Crystal  Space group  System  Method  Remark  Result
AgCu  C2/m  (001) surface plane, 4.3 Å film  vdW-DF-C09  -  density of states N(E) averaged over approximately E<sub>F</sub> ± 0.2 eV 0.313 states/eV per atom
LaIrGe<sub>3</sub>  I4mm  (100) surface plane, 8.8 Å film  r2SCAN  doubtful  density of states N(E) averaged over approximately E<sub>F</sub> ± 0.2 eV 0.420 states/eV per atom
B2 NiAl  -  -  PBE  -  density of states N(E) averaged over approximately E<sub>F</sub> ± 0.2 eV 0.415 states/eV per atom; average band velocity magnitude at E<sub>F</sub> 6.976 10⁵ m/s
NiIn<sub>2</sub>  I4/mcm  (101) surface plane, 6.3 Å film  PBE  doubtful  density of states N(E) averaged over approximately E<sub>F</sub> ± 0.2 eV 0.638 states/eV per atom
Ti2GaAl  Pmmm  (110) surface, 4.6 Å film  PBEsol  -  density of states N(E) averaged over approximately E<sub>F</sub> ± 0.2 eV 1.592 states/eV per atom
TiNbGe4  F222  -  LDA  -  density of states N(E) averaged over approximately E<sub>F</sub> ± 0.2 eV 0.335 states/eV per atom
tetragonal NiZn  -  -  RPBE  -  density of states N(E) averaged over approximately E<sub>F</sub> ± 0.2 eV 0.295 states/eV per atom
TiWGe<sub>2</sub>Si<sub>2</sub>  F222  -  optB86b-vdW  -  density of states N(E) averaged over approximately E<sub>F</sub> ± 0.2 eV 0.397 states/eV per atom
NaNiSe2  C2/c  (001) surface, 7.3 Å film  PBE  -  density of states N(E) averaged over approximately E<sub>F</sub> ± 0.2 eV 0.683 states/eV per atom
B1 ZrN  -  (110) surface plane, 8.1 Å film  PBE  -  density of states N(E) averaged over approximately E<sub>F</sub> ± 0.2 eV 0.545 states/eV per atom
orthorhombic CrB  -  (001) surface plane, 5.8 Å film  PBE  doubtful  density of states N(E) averaged over approximately E<sub>F</sub> ± 0.2 eV 0.968 states/eV per atom
Ti  -  film, in (11-20) orientation,, about 7 Å thick, with Al for the outermost Ti  PBE  -  density of states N(E) averaged over approximately E<sub>F</sub> ± 0.2 eV 0.912 states/eV per atom
WReS<sub>3</sub>Te  P2<sub>1</sub>/m  2D sheet, 3 layers  r2SCAN+rVV10  -  density of states N(E) averaged over approximately E<sub>F</sub> ± 0.2 eV 0.391 states/eV per atom
niccolite (NiAs)  -  -  PBE  -  density of states N(E) averaged over approximately E<sub>F</sub> ± 0.2 eV 0.598 states/eV per atom
IrNiGe2  Pmn21  (100) surface, 7.3 Å film  LDA  -  density of states N(E) averaged over approximately E<sub>F</sub> ± 0.2 eV 0.624 states/eV per atom
HfC  -  film, in (110) orientation,, about 10 Å thick, with Ti for the outermost Hf  PBE  -  density of states N(E) averaged over approximately E<sub>F</sub> ± 0.2 eV 0.321 states/eV per atom